Computed values

- Mg2Ir3Ge (P63/mmc): anisotropic Eliashberg theory in PBEsol superconducting critical temperature T_c (anisotropic Migdal–Eliashberg) 10.4 K
- Ac4Bi3Po (I4/mmm): anisotropic Eliashberg theory in PBEsol superconducting critical temperature T_c (anisotropic Migdal–Eliashberg) 0.0 K
- Ti2Ru (I4/mmm): anisotropic Eliashberg theory in PBEsol superconducting critical temperature T_c (anisotropic Migdal–Eliashberg) 0.5 K
- BaPdH2 (P4/mmm): anisotropic Eliashberg theory in PBEsol superconducting critical temperature T_c (anisotropic Migdal–Eliashberg) 1.3 K
- NiAs-type TiAs (P6_3/mmc): anisotropic Eliashberg theory in PBEsol superconducting critical temperature T_c (anisotropic Migdal–Eliashberg) 0.2 K
- YScSe2 (R-3m): anisotropic Eliashberg theory in PBEsol superconducting critical temperature T_c (anisotropic Migdal–Eliashberg) 6.5 K
- SrPt3As (P4mm): anisotropic Eliashberg theory in PBEsol superconducting critical temperature T_c (anisotropic Migdal–Eliashberg) 6.3 K
- LiY2Ga (Fm-3m): anisotropic Eliashberg theory in PBEsol superconducting critical temperature T_c (anisotropic Migdal–Eliashberg) 0.0 K